Simulation summary

| Crystal | Space group | System | Theory | Result |
|---|---|---|---|---|
| HfRhSi | - | (100) thin film, approximately 13 Å thick, with Nb on the outermost Hf sites | HISS | density of states N(E) averaged over approximately E_F ± 0.2 eV 0.290 states/eV per atom; spin polarisation of the electronic states near the Fermi level 2.46 %; largest atomic spin magnetic moment 0.880 Bohr magnetons |
| AgF6Te | Fm-3m | - | PBEsol | density of states N(E) averaged over approximately E_F ± 0.2 eV 0.161 states/eV per atom; G_Hill 11.53 GPa; VRH Young's modulus 31.93 GPa; elastic stiffness constant C11 92.27 GPa; elastic stiffness constant C12 23.17 GPa; elastic stiffness constant C44 4.32 GPa |
| CrB-type AlHf(1 1 0) | - | slab thickness = 12.3 Å | LDA | density of states N(E) averaged over approximately E_F ± 0.2 eV 0.938 states/eV per atom |
| GaNTi6(11-20) | R-3 | slab thickness = 11.5 Å | PBEsol | density of states N(E) averaged over approximately E_F ± 0.2 eV 1.220 states/eV per atom |